Compound, System, Method, Remark, log10 of the rate constant (s⁻¹) from the adsorbed state at 25 °C, log10 of the rate constant (s⁻¹) from the adsorbed state at 250 °C, log10 of the rate constant (s⁻¹) from the adsorbed state at 600 °C
amorphous SiO2 with 4.1 OH per nm², "etch step (*O)2Si(OH)2 + HF(g) + HF(g) → (*O)SiF(OH)2 + *OH + HF(g) (HF breaking the Si-O back bond, with a second HF as the proton's relay), at a site where one Si atom starts bonded to O at 1.60, O at 1.63, O at 1.64, O at 1.64 Å, 1.45 nm² cell", transition-state theory on r2SCAN+rVV10, "this method missed its lab check on barriers; a higher saddle may lie on the way; one patch of a glass that a learned potential made; one site of one small amorphous model; the surface is metastable, as it has a lower form", -10.5, -1.1, 3.8
amorphous Si3N4 with 4.3 NH2 and 4.3 NH per nm², "etch step (*N)3Si(NH2) + HF(g) + HF(g) → (*N)3SiF + HF(g) + NH3(g) (HF replacing NH2, with a second HF as the proton's relay), initial Si site coordination: 4 N at 1.73/1.73/1.79/1.79 Å, A_cell = 1.16 nm²", transition-state theory on r2SCAN+rVV10, "this method missed its lab check on barriers; a higher saddle may lie on the way; its edge-sharing tetrahedra may be unusually reactive; one patch of a glass that a learned potential made; one site of one small amorphous model; the saddle covers only a later part of the step; the surface is metastable, as it has a lower form", -1.0, 4.7, 7.7